Calculated properties

HISS predicts that a neutral bismuth-on-copper antisite in Y2CuGeBi (space group P6_3/mmc) (cell size N_atoms = 30) has an average DOS within approximately ±0.4 eV of the Fermi level of 0.213 states/eV per atom.
PBEsol gives V4Ni2Pd (space group Cmmm) an average DOS within approximately ±0.4 eV of the Fermi level of 1.103 states/eV per atom, a maximum phonon frequency at Γ (simulation cell) of 407.4 cm^-1 and an alloy formation enthalpy from the P6/mmm parent compounds V4Ni3 and V4Pd3 of 5.181 meV atom⁻¹.
PBEsol predicts that matlockite-type cerium oxychloride has an average DOS within approximately ±0.4 eV of the Fermi level of 2.294 states/eV per atom, a DOS spin polarization near EF of 87.27 % and a largest local magnetic moment (spin contribution) of 0.945 Bohr magnetons.
HSE06 predicts that an arsenic-for-nitrogen substitution (site 1 of 3) in Ba5CrN5 (space group C2/m) (1/20 substitution) has a computed largest energy gap near the Fermi level of 0.714 eV and a computed HOMO-LUMO gap of 0.429 eV.
PET-MAD-S 1.6 (machine-learned potential) gives the (11-20) facet of Li3AcBi2 (space group P-3m1) (4.8 Å thick) a surface energy of 0.56 J m⁻².
PET-OMAD-S (machine-learned potential) predicts that V5Ga3 (space group I-4m2) (remark: without LO-TO splitting) has a highest-frequency Γ mode without LO–TO splitting of 316 cm^-1.
HSE06 predicts that RhSn4 (space group I41/acd) (remark: doubtful) has an average DOS within approximately ±0.4 eV of the Fermi level of 0.306 states/eV per atom.
r²SCAN+SOC gives the (010) facet of TaMoSi (space group Ima2) (12.0 Å thick) an E_vac − EF of 3.88 eV.
PET-OMat-S (machine-learned potential) gives MgSc6Sn (space group P-6m2) a bulk modulus B0 of 56 GPa.
PBEsol+DMFT predicts that S substituting for As in CrAs2 (space group Pnn2) (1 in 24) has a largest long-lived d-shell local moment in the paramagnetic state of 2.772 Bohr magnetons and a maximum short-time (τ = 0) d-shell moment of 3.124 Bohr magnetons.
PBEsol gives a gallium-for-silicon substitution in Mg3ZnSi2O8 (space group P-3m1) (1/6 substitution) a net μ_spin per cell of 0.997 Bohr magnetons and a largest local magnetic moment (spin contribution) of 0.097 Bohr magnetons.
HISS gives the (100) facet of NaAuO2 (sodium aurate) (space group Cmcm) (9.0 Å thick) an EA of 2.89 eV.
r2SCAN gives NiCu3 (space group P4/mmm) an average DOS within approximately ±0.2 eV of the Fermi level of 0.535 states/eV per atom and a mean carrier speed at the Fermi energy of 5.328 10⁵ m/s.
HSE06 predicts that an aluminum-for-tin substitution in Au2Cu2Sn (space group P4/mbm) (1/6 substitution) has a substitutional energy of -0.28 eV.
r2SCAN gives the (10-10) facet of Y4Zn3Sn (space group R-3m) (4.4 Å thick) a surface energy of 1.15 J m⁻².
r2SCAN predicts that neutral interstitial hydrogen in Ti2Ir9Ni (space group P4/mmm) (cell size N_atoms = 48) has a max. displacement of host atoms of 0.090 Å.